Simulation summary

[r2SCAN] ZrSc2C [R-3m]: volume = 19.3 Å³/atom
[r2SCAN] Ta2Cd4O9 (01-12) [P-3c1]: surface energy = 0.78 J/m2
[r2SCAN] KTi9Ta3C8O6 [P31m]: density = 5.88 g/cm³, energy above competing phases = 57 meV/atom, cohesive energy = 7.08 eV/atom, states at Fermi level = 0.21 per eV per atom
[r2SCAN+U] ZnFe2Se4O16 (001) [P-1], on: cation: adsorption energy of H2O on a metal or metalloid ion = -0.98 eV, adsorption energy of NH3 on a metal or metalloid ion = -1.42 eV
[HSE06] Eu3Li3Te2O12 [Ia-3d]: calculated band gap = 3.51 eV
[r2SCAN] Mo16N21 [P-62m]: shear modulus = 209 GPa, Young's modulus = 518 GPa
[r2SCAN] InZr4C2 (10-10) [P63/mmc]: work function = 3.47 eV
[r2SCAN+rVV10] In6AgTl3Li2Se12 [Cm]: density = 6.49 g/cm³, energy above competing phases = 38 meV/atom, cohesive energy = 3.29 eV/atom
[r2SCAN] VMn3Co4 [Im-3m]: spin polarisation of the current, negative for the minority spin = 70 %, lowest plasma frequency of any direction = 3.26 eV, highest plasma frequency of any direction = 3.26 eV, resistivity times mean free path = 20.8 10⁻¹⁶ Ω m², resistivity times mean free path, along the best axis = 20.8 10⁻¹⁶ Ω m², resistivity times mean free path, along the worst axis = 20.8 10⁻¹⁶ Ω m²
[a learned potential, on a structure that the potential relaxed and DFT didn't] Li16La6Pd7 [Fm-3m]: volume by a learned potential, on a structure that it relaxed and DFT didn't = 18.92 Å³ per atom, formation energy by a learned potential, on a structure that it relaxed and DFT didn't = -0.266 eV per atom, energy above rivals by a learned potential, on a structure that it relaxed and DFT didn't = 114 meV per atom
[r2SCAN] Co5MnHf2B2 [P4/mbm], elements: metals: energy of the cheapest swap of two unlike atoms = 0.87 eV
[r2SCAN] Pt2Ni6Fe [C2/m]: density = 12.39 g/cm³, energy above competing phases = 26 meV/atom, cohesive energy = 4.98 eV/atom, states at Fermi level = 0.85 per eV per atom